{"formula": "Ge(GeH₃)F₂-GeH₃ + HO₂⁻ reaction (aqueous Ge-Ge oxidation, cluster model of Ge)", "case": "microsolvated by 3 additional H2O, c(etchant) = 1 mol/L, oxidation in multiple steps", "xc": "LC-ωPBE-D3(BJ)/SMD//B3LYP-D4", "remark": "this method missed its lab check; ωB97M-V's barriers for Ge and SiGe are far above those from measured etch rates", "maximum Gibbs energy rise from the reactants or any on- or off-path minimum to a later transition state at 25 °C [kJ mol⁻¹]": 109.9, "log10 of the Eyring rate constant per bond (s⁻¹) at 25 °C and 1 M etchant": -6.5}
{"formula": "the aqueous cleavage of the Si-Si bond of SiF-Si under the dimer of a nine-atom cage cut from Si(100) and capped with H (a cluster model of silicon) by HF2⁻", "case": "3 further explicit waters, etchant at 1 mol/L, associative path", "xc": "ωB97M-V/SMD//B3LYP-D4", "remark": "this method missed its lab check; rough, as its top isn't a saddle; B3LYP-D4 and ωB97M-V disagree, so the saddle may be misplaced", "largest free energy barrier at 25 °C measured from the reactants or any preceding minimum [kJ mol⁻¹]": 65.3, "log10 of the Eyring rate constant per bond (s⁻¹) at 25 °C and 1 M etchant": 1.3, "log_10 of the per-bond second-order Eyring rate constant (M⁻¹ s⁻¹) at 25 °C in the dilute limit": 1.3}
{"formula": "the aqueous cleavage of the Ge-O bond of Ge(GeH3)3-OH (a cluster model of germanium) by HF with H3O⁺", "case": "3 further explicit waters, etchant at 1 mol/L, its parts already together, associative path", "xc": "ωB97M-V/C-PCM//B3LYP-D4", "remark": "this method missed its lab check", "largest free energy barrier at 25 °C measured from the reactants or any preceding minimum [kJ mol⁻¹]": 20.8, "log10 k (Eyring, per bond, k in s⁻¹, 25 °C, 1 M preassociated etchant)": 9.1}
{"formula": "aqueous etch step in which HF cleaves the Si-O bond of SiF₂-O in the ring cluster SiF₂O(SiH₂O) used to model strained SiO₂", "case": "3 additional explicit waters, etchant concentration 1 mol/L, associative mechanism, alternative to the lowest-energy path located", "xc": "PBE0-D3(BJ)/SMD//B3LYP-D4", "remark": "this method missed its lab check; rough, as a constrained structure stands in for a saddle", "largest free energy barrier at 25 °C measured from the reactants or any preceding minimum [kJ mol⁻¹]": 42.2}
{"formula": "the aqueous oxidation of the Si-Si bond of Si(OH)F-Si on an edge of a ten-atom cage cut from silicon and capped with H, as on a (100) face (a cluster model of silicon) by peracetic acid", "case": "3 further explicit waters, etchant at 1 mol/L, multistep oxidation", "xc": "ωB97M-V/SMD//B3LYP-D4", "remark": "this method missed its lab check", "largest free energy barrier at 25 °C measured from the reactants or any preceding minimum [kJ mol⁻¹]": 67.7, "log10 of the Eyring rate constant per bond (s⁻¹) at 25 °C and 1 M etchant": 0.9, "log_10 of the per-bond second-order Eyring rate constant (M⁻¹ s⁻¹) at 25 °C in the dilute limit": 0.9}
{"formula": "aqueous cleavage of the Si-O bond of Si(OH)2-O in the ring Si(OH)2O(Si(OH)2O)2 (a cluster model of strained SiO2) by OH⁻", "case": "associative attack at 1 molar etchant, with 3 more water molecules included explicitly", "xc": "PBE0-D3(BJ)/SMD//B3LYP-D4", "remark": "this method missed its lab check", "largest free energy barrier at 25 °C measured from the reactants or any preceding minimum [kJ mol⁻¹]": 58.8, "log10 of the Eyring rate constant per bond (s⁻¹) at 25 °C and 1 M etchant": 2.5}
{"formula": "breaking of the Mo-O bond in a cluster model of MoO₃, MoO₂(OH)-OMoO₂OH, on reaction with H₂PO₄⁻ in the aqueous phase", "case": "microsolvated by 3 extra waters, 1 mol/L etchant, metal binds the entering ligand first", "xc": "r²SCAN-D4/SMD//B3LYP-D4", "remark": "this method missed its lab check; the vibrations don't confirm a saddle; the metal has fewer neighbors than in many solids, so may react far more easily than its film; the metal may hold too few waters; ωB97M-V's barriers on metals are below measured ones; forms with a further bridge, which can be much lower, were left out", "largest free energy barrier at 25 °C measured from the reactants or any preceding minimum [kJ mol⁻¹]": 29.0, "log10 of the Eyring rate constant per bond (s⁻¹) at 25 °C and 1 M etchant": 7.7}
{"formula": "aqueous oxidation of the Si-Si bond of Si(SiH3)(CH3)(OH)-SiH3 (a cluster model of silicon with carbon) by peracetic acid", "case": "3 additional explicit water molecules, 1 M etchant, stepwise oxidation, alternative to the lowest pathway found", "xc": "PBE0-D3(BJ)/SMD//B3LYP-D4", "remark": "this method missed its lab check", "largest free energy barrier at 25 °C measured from the reactants or any preceding minimum [kJ mol⁻¹]": 100.7}
{"formula": "the aqueous cleavage of the B-O bond of BF2-OSi(OH)3 (a cluster model of borosilicate glass) by H3PO4", "case": "3 further explicit waters, etchant at 1 mol/L, an alternative to the lowest path found, associative path", "xc": "ωB97M-V/SMD//B3LYP-D4", "remark": "this method missed its lab check; rough, as a constrained structure stands in for a saddle", "largest free energy barrier at 25 °C measured from the reactants or any preceding minimum [kJ mol⁻¹]": 77.6}
{"formula": "aqueous cleavage of the Si-Ge bond of SiH-Ge at a corner of a ten-atom cage cut from silicon and capped with H, as on a (111) face, with Si elsewhere (a cluster model of SiGe) by OH⁻", "case": "1 M etchant, +3 explicit H2O, direct reaction, no adduct formed", "xc": "r²SCAN-D4/SMD//B3LYP-D4", "remark": "this method missed its lab check; ωB97M-V's barriers for Ge and SiGe are far above those from measured etch rates", "largest free energy barrier at 25 °C measured from the reactants or any preceding minimum [kJ mol⁻¹]": 49.7, "log10 of the Eyring rate constant per bond (s⁻¹) at 25 °C and 1 M etchant": 4.1}
{"formula": "breaking of the Si-O bond in a cluster model of SiO₂, Si(OH)F₂-OSi(OH)₃, on reaction with OH⁻ in the aqueous phase", "case": "associative attack at 1 molar etchant, with 3 more water molecules included explicitly", "xc": "ωB97M-V/SMD//B3LYP-D4", "remark": "this method missed its lab check", "largest free energy barrier at 25 °C measured from the reactants or any preceding minimum [kJ mol⁻¹]": 59.9, "log10 of the Eyring rate constant per bond (s⁻¹) at 25 °C and 1 M etchant": 2.3}
{"formula": "cleavage of the Ge–Si bond by aqueous F⁻ in the GeH(SiH₃)(OH)-SiH₃ cluster model of SiGe", "case": "1 M etchant, +3 explicit H2O, direct reaction, no adduct formed", "xc": "LC-ωPBE-D3(BJ)/SMD//B3LYP-D4", "remark": "this method missed its lab check; ωB97M-V's barriers for Ge and SiGe are far above those from measured etch rates", "largest free energy barrier at 25 °C measured from the reactants or any preceding minimum [kJ mol⁻¹]": 155.9, "log10 of the Eyring rate constant per bond (s⁻¹) at 25 °C and 1 M etchant": -14.5}
{"formula": "Si–N scission by H₃PO₄(aq) at Si(OH)₂-NH in cyclo-Si(OH)₂NH(SiH₂NH)₃ (Si3N4 cluster model)", "case": "associative attack at 1 molar etchant, with 3 more water molecules included explicitly", "xc": "ωB97M-V/C-PCM//B3LYP-D4", "remark": "this method missed its lab check; ωB97M-V's Si-N barriers are far below those from measured etch rates", "largest free energy barrier at 25 °C measured from the reactants or any preceding minimum [kJ mol⁻¹]": 37.7, "log10 of the Eyring rate constant per bond (s⁻¹) at 25 °C and 1 M etchant": 6.2}
{"formula": "aqueous cleavage of the Ga-O bond of Ga(OH)2(H2O)-OSn(OH)3 (a cluster model of an oxide of In, Ga, Zn or Sn, such as IGZO or ITO) by F⁻", "case": "microsolvated by 3 extra waters, 1 mol/L etchant, metal binds the entering ligand first", "xc": "LC-ωPBE-D3(BJ)/SMD//B3LYP-D4", "remark": "this method missed its lab check; the metal has fewer neighbors than in many solids, so may react far more easily than its film; the metal may hold too few waters; ωB97M-V's barriers on metals are below measured ones; forms with a further bridge, which can be much lower, were left out", "largest free energy barrier at 25 °C measured from the reactants or any preceding minimum [kJ mol⁻¹]": 19.8, "log10 of the Eyring rate constant per bond (s⁻¹) at 25 °C and 1 M etchant": 9.3}
{"formula": "hydrolytic cleavage of the Si–H bond in SiHF₂-H in liquid water", "case": "extra explicit H2O: 3, medium: pure water, path: associative, not the lowest found", "xc": "DLPNO-CCSD(T)/CBS//B3LYP-D4 plus ωB97M-V/SMD solvation", "remark": "this method missed its lab check; rough, as a constrained structure stands in for a saddle", "largest free energy barrier at 25 °C measured from the reactants or any preceding minimum [kJ mol⁻¹]": 80.3}
{"formula": "the aqueous cleavage of the Ge-H bond of Ge(SiH3)F2-H (a cluster model of SiGe) by water", "case": "3 further explicit waters, in pure water, associative path", "xc": "PBE0-D3(BJ)/SMD//B3LYP-D4", "remark": "this method missed its lab check; ωB97M-V's barriers for Ge and SiGe are far above those from measured etch rates", "largest free energy barrier at 25 °C measured from the reactants or any preceding minimum [kJ mol⁻¹]": 106.7, "log10 of the per-bond transition state theory rate in s⁻¹ at 25 °C in pure H2O": -5.9}
{"formula": "aqueous Y-O scission with the HF/H₃O⁺ pair as the etchant (Y(OH)₂(H₂O)-OY(OH)₂(H₂O) cluster for Y₂O₃)", "case": "3 additional explicit water molecules, 1 M pre-associated etchant, alternative to the lowest pathway found, incoming group binds to the metal first", "xc": "LC-ωPBE-D3(BJ)/SMD//B3LYP-D4", "remark": "this method missed its lab check; the metal has fewer neighbors than in many solids, so may react far more easily than its film; the metal may hold too few waters; ωB97M-V's barriers on metals are below measured ones; forms with a further bridge, which can be much lower, were left out", "largest free energy barrier at 25 °C measured from the reactants or any preceding minimum [kJ mol⁻¹]": 37.4}
{"formula": "the aqueous cleavage of the Si-N bond of Si(NH2)3-NH2 (a cluster model of silicon nitride) by water (helped by NH4⁺)", "case": "3 further explicit waters, etchant at 1 mol/L, associative path", "xc": "PBE0-D3(BJ)/SMD//B3LYP-D4", "remark": "this method missed its lab check; ωB97M-V's Si-N barriers are far below those from measured etch rates", "largest free energy barrier at 25 °C measured from the reactants or any preceding minimum [kJ mol⁻¹]": 41.5, "log10 of the Eyring rate constant per bond (s⁻¹) at 25 °C and 1 M etchant": 5.5}
{"formula": "the aqueous cleavage of the Ge-Cl bond of Ge(OH)3-Cl by H3PO4", "case": "3 further explicit waters, etchant at 1 mol/L, associative path", "xc": "r²SCAN-D4/SMD//B3LYP-D4", "remark": "this method missed its lab check", "largest free energy barrier at 25 °C measured from the reactants or any preceding minimum [kJ mol⁻¹]": 20.4, "log10 of the Eyring rate constant per bond (s⁻¹) at 25 °C and 1 M etchant": 9.2}
{"formula": "aqueous cleavage of the Si-Si bond of Si(OSiH3)(SiH3)(OH)-SiH3 (a cluster model of silicon with oxygen) by F⁻", "case": "3 additional explicit waters, etchant concentration 1 mol/L, associative mechanism, alternative to the lowest-energy path located", "xc": "ωB97M-V/C-PCM//B3LYP-D4", "remark": "this method missed its lab check", "largest free energy barrier at 25 °C measured from the reactants or any preceding minimum [kJ mol⁻¹]": 44.5}
{"formula": "H₃PO₄-assisted water attack on Si(SiH₃)₃–Br (molecular model of halogen-etched silicon) with Si–Br bond rupture in aqueous solution", "case": "associative attack at 1 molar etchant, with 3 more water molecules included explicitly", "xc": "LC-ωPBE-D3(BJ)/SMD//B3LYP-D4", "remark": "this method missed its lab check; rough, as its top isn't a saddle", "largest free energy barrier at 25 °C measured from the reactants or any preceding minimum [kJ mol⁻¹]": 38.2, "log10 of the Eyring rate constant per bond (s⁻¹) at 25 °C and 1 M etchant": 6.1}
{"formula": "splitting of the silicon model compound SiH₂(OH)-Si(OH)₃ at the Si-Si bond by the F⁻ anion in water", "case": "associative attack at 1 molar etchant, with 3 more water molecules included explicitly", "xc": "ωB97M-V/SMD//B3LYP-D4", "remark": "this method missed its lab check", "largest free energy barrier at 25 °C measured from the reactants or any preceding minimum [kJ mol⁻¹]": 67.2, "log10 of the Eyring rate constant per bond (s⁻¹) at 25 °C and 1 M etchant": 1.0, "log_10 of the per-bond second-order Eyring rate constant (M⁻¹ s⁻¹) at 25 °C in the dilute limit": 1.0}
{"formula": "the aqueous cleavage of the Si-C bond of Si(CH2SiH3)(OH)2-CH2SiH3 (a cluster model of SiC or SiCO) by water", "case": "3 further explicit waters, in pure water, an alternative to the lowest path found, associative path", "xc": "DLPNO-CCSD(T)/CBS//B3LYP-D4 plus ωB97M-V/SMD solvation", "remark": "this method missed its lab check", "largest free energy barrier at 25 °C measured from the reactants or any preceding minimum [kJ mol⁻¹]": 199.9}
{"formula": "Ga-O bond scission in Ga(OH)₂(H₂O)-OSi(OH)₃ (Ga silicate cluster model) by aqueous HF in the presence of H₃O⁺", "case": "3 extra explicit H2O, [preassociated etchant] = 1 M, via initial coordination of the entering group to the metal", "xc": "PBE0-D3(BJ)/SMD//B3LYP-D4", "remark": "this method missed its lab check; the metal has fewer neighbors than in many solids, so may react far more easily than its film; the metal may hold too few waters; ωB97M-V's barriers on metals are below measured ones; forms with a further bridge, which can be much lower, were left out", "largest free energy barrier at 25 °C measured from the reactants or any preceding minimum [kJ mol⁻¹]": 36.3, "log10 k (Eyring, per bond, k in s⁻¹, 25 °C, 1 M preassociated etchant)": 6.4}